When NiSi2 (Fm-3m) (+2% biaxial strain in the (001) plane, other dimensions held) is calculated with DFT (r2SCAN), the frequency of the lowest Γ-point optical mode (negative values denote imaginary frequencies) is 291.7 cm^-1, the ρph(300 K) in the ab plane is 11.12 μΩ cm, the phonon-limited electrical resistivity ρc at 300 K is 11.67 μΩ cm, the EPC constant λ is 0.272 and the electron mean free path at 300 K is 13.50 nm. As measured, unstrained NiSi2 (Fm-3m) has a resistivity of 50 μΩ cm (approximate value, silicide formed at 750 C) and a resistivity of 50 μΩ cm (approximate). When BaSrCdAs₂ (Cmc2₁, no. 36) ((001) biaxial strain, ε = -1%) is calculated with DFT-PBEsol, the frequency of the lowest Γ-point optical mode (negative values denote imaginary frequencies) is 61.61 cm^-1. We ran DFT-PBEsol on Ba₃Sr₄O₇ (Immm, no. 71) (-3.6% uniaxial strain parallel to [001]) and found that its frequency of the lowest Γ-point optical mode (negative values denote imaginary frequencies) is -35.54 cm^-1, its average ε∞ is 4.095 and its long-wavelength refractive index n∞ averaged over polarisation directions is 2.023. We ran optB86b-vdW on L12 PtPd₃ ((001) biaxial strain, ε = -1%) and found that its frequency of the lowest Γ-point optical mode (negative values denote imaginary frequencies) is 133.1 cm^-1. We ran DFT (r2SCAN) on ordered Sc₀.₅Ga₀.₅N (R3̄m, no. 166) (-1% uniaxial strain parallel to [0001]) (remark: doubtful: the pseudopotential, basis or grid may have caused an error) and found that its frequency of the lowest Γ-point optical mode (negative values denote imaginary frequencies) is 157.7 cm^-1. We ran DFT (r2SCAN) on wurtzite-derived Zn₂SbN₃ and found that its frequency of the lowest Γ-point optical mode (negative values denote imaginary frequencies) is 104.3 cm^-1. When ordered Mg₀.₅Hg₀.₅Te (P3m1, no. 156) is calculated with PET-MAD-S 1.6 (machine-learned potential), the frequency of the lowest Γ-point optical mode (negative values denote imaginary frequencies) is 32.80 cm^-1, the orientation-averaged phonon thermal conductivity at 300 K is 2.496 W m⁻¹ K⁻¹, the 300 K lattice thermal conductivity (LTC) transverse to the c axis is 2.736 W m⁻¹ K⁻¹, the lattice thermal conductivity in the c direction at 300 K is 2.017 W m⁻¹ K⁻¹ and the isotropic average of the lattice thermal conductivity tensor at 300 K in the absence of isotopic disorder is 2.518 W m⁻¹ K⁻¹. When Ca₂H₂BrI (P4mm, no. 99) (same cell size and shape as Sr₂H₂BrI) is calculated with DFT (LDA), the frequency of the lowest Γ-point optical mode (negative values denote imaginary frequencies) is 61.82 cm^-1, the average ε∞ is 4.607, the long-wavelength refractive index n∞ averaged over polarisation directions is 2.146 and the Δn (ne − no) is 0.003. When NbRh₂Al₃ (P4/mmm, no. 123) ((001) biaxial strain, ε = -2%) is calculated with PET-OMat-S (machine-learned potential), the frequency of the lowest Γ-point optical mode (negative values denote imaginary frequencies) is 108.1 cm^-1. We ran DFT-PBEsol on MgHfGa2 (P4/mmm) and found that its frequency of the lowest Γ-point optical mode (negative values denote imaginary frequencies) is 127.5 cm^-1, its ρph(300 K) in the ab plane is 10.90 μΩ cm, its phonon-limited electrical resistivity ρc at 300 K is 9.434 μΩ cm, its EPC constant λ is 0.287 and its electron mean free path at 300 K is 13.10 nm. We ran DFT-PBEsol on ZrCuIn₂ (P4/mmm, no. 123) (same cell size and shape as ZrAgIn₂) and found that its frequency of the lowest Γ-point optical mode (negative values denote imaginary frequencies) is 53.25 cm^-1. When CsYHgBr₆ (P312, no. 149) (under 3 GPa) is calculated with DFT-PBEsol, the frequency of the lowest Γ-point optical mode (negative values denote imaginary frequencies) is -30.85 cm^-1, the average ε∞ is 3.974, the long-wavelength refractive index n∞ averaged over polarisation directions is 1.993 and the Δn (ne − no) is -0.089. When SrSnSeO₆ (P312, no. 149) is calculated with hybrid DFT (HSE06), the frequency of the lowest Γ-point optical mode (negative values denote imaginary frequencies) is 125.2 cm^-1. When BaPdLi₂ (R3̄m, no. 166) is calculated with DFT-PBEsol, the frequency of the lowest Γ-point optical mode (negative values denote imaginary frequencies) is -38.43 cm^-1. When Si₃CGe₂ (I4̄m2, no. 119) is calculated with HSEsol, the frequency of the lowest Γ-point optical mode (negative values denote imaginary frequencies) is 94.47 cm^-1. When Lu₂RhNi (P4/mmm, no. 123) is calculated with DFT-PBEsol, the frequency of the lowest Γ-point optical mode (negative values denote imaginary frequencies) is 73.14 cm^-1.